At the HSE06 level, NaLi2Ba3SbBi2 (space group Ima2) shows a calculated E_gap of 1.17 eV.
At the LDA level, chromium hafnium fluoride (CrHfF6) (space group I4/mmm) (at 3 GPa) shows a total magnetic moment per atom of 0.50 μ_B/atom.
According to MACE-MPA-0 (machine-learned potential), Hf2Nb2CN (space group P3m1) has a Voigt–Reuss–Hill shear modulus of 88.75 GPa, an isotropic Young's modulus in the Voigt–Reuss–Hill (VRH) scheme of 231.7 GPa, an elastic stiffness coefficient c11 of 365.2 GPa, an elastic stiffness coefficient c12 of 131.0 GPa, an elastic stiffness coefficient c13 of 117.5 GPa and an elastic stiffness coefficient c33 of 325.9 GPa.
At the MACE-MPA-0 (machine-learned potential) level, the Ti-Nb-Mo compound TiNbMo6 (space group P4/mmm) shows a Voigt–Reuss–Hill shear modulus of 95.26 GPa, an isotropic Young's modulus in the Voigt–Reuss–Hill (VRH) scheme of 255.3 GPa, an elastic stiffness coefficient c11 of 383.0 GPa, an elastic stiffness coefficient c12 of 251.9 GPa, an elastic stiffness coefficient c13 of 162.3 GPa and an elastic stiffness coefficient c33 of 478.5 GPa.
According to PET-OMat-S (machine-learned potential), Hf3Ti3Ge2Si (space group P-62m) has a formation enthalpy of -0.71 eV/atom.
At the GLLB-SC level, Be2Cd2Se3Te (space group C2) shows a m_h* (harmonic average over directions) of 0.318 m_e.
At the B3LYP level, BeMg3S4 (space group I-42m) shows a calculated E_gap of 5.10 eV.
According to LDA, the Zr-Tl-Al compound ZrTlAl2 (space group P4/mmm) (remark: without LO-TO splitting) has a highest optical phonon frequency at Γ of 283 cm-1.
At the AM05 level, lead zinc oxide (PbZn2O3) (space group Immm) shows an average electron effective mass of 0.88 m_e.
According to B3PW91, Cs2U2O7 (cesium diuranate) (space group C2/m) (+2.25% biaxial strain in the (001) plane, other dimensions held) has a calculated minimum direct band gap of 3.746 eV.
At the MACE-MPA-0 (machine-learned potential) level, Co2Ni2Cu (space group R3m) shows an elastic stiffness coefficient c44 of 73.96 GPa, a Poisson's ratio (Hill) of 0.294, a longitudinal sound velocity v_l (polycrystalline) of 5.873 km s⁻¹, a polycrystalline transverse sound velocity of 3.170 km s⁻¹ and a Debye temperature from elastic constants of 471.4 K.
According to GW (G0W0@r²SCAN), lead cadmium sulfide (Pb3CdS4) (space group R-3m) (on the lattice of Pb3CdSe4) has a calculated minimum direct band gap of 1.246 eV.
At the HSE06 level, Ba2ZrS2Te2 (space group I4/mmm) (-1.5% uniaxial strain along [001]) shows a calculated E_gap of 0.58 eV.
According to r²SCAN, RuPd3Pt2Si3 (space group Amm2) has a Debye temperature from elastic constants of 292.2 K.
At the SevenNet-0 (machine-learned potential) level, rubidium sodium gold antimonide (Rb3NaAu2Sb2) (space group Pm) (on the lattice of K3NaAu2Sb2) shows a K_0 of 23 GPa.
According to HISS, Co3NiAl2 (space group Cm) has a calculated E_gap of 0.00 eV.